adsorbate-free rutile-type SnO2(110), ordered monolayer of the phosphonic acid C6H6F9O3P (R-PO(OH)2 → RPO3H* + H*, R = 1H,1H,2H,2H-perfluorohexyl, H* on a surface anion), 2.33 molecules per nm², 1 per cell by optB88-vdW on rev-vdW-DF2 geometries (remark: this kind of calculation missed its lab check; sensitive to the slab's thickness; such changes were mostly too negative; protons moved, so the layer isn't quite the equation's product) => vacuum level shift ΔE_vac on coating, excluding band bending -0.03 eV
bare tetragonal SrTiO3(001), TiO2-ended, ordered monolayer of the thiol C10H5F17S (R-SH → RS* + H*, R = 1H,1H,2H,2H-perfluorodecyl, H* on a surface anion), 2.2 molecules per nm², 2 per cell by BEEF-vdW on rev-vdW-DF2 geometries (remark: this kind of calculation missed its lab check; such changes were mostly too negative) => vacuum level shift ΔE_vac on coating, excluding band bending 0.66 eV
bare α-Al2O3(1-102), ordered monolayer of the sulfonic acid C10H5F17O3S (R-SO3H → RSO3* + H*, R = 1H,1H,2H,2H-perfluorodecyl, H* on a surface anion), 2.05 molecules per nm², 1 per cell by rev-vdW-DF2 (remark: this kind of calculation missed its lab check; such changes were mostly too negative) => vacuum level shift ΔE_vac on coating, excluding band bending 0.07 eV